Computed values

We ran HSE06 on the V_Si–S_C center in 4H-silicon carbide (hk pair with h on the C sublattice and k on the Si sublattice, net magnetic moment 2 μB when the charge is 0 and 1 μB when it is -1) (remark: the spin is unsure; such values missed their lab check) and found that its PL band width W(0 K) for electron capture by the 0 state is 0.29 eV and its emission FWHM at 0 K for hole capture in charge state -1 is 0.35 eV.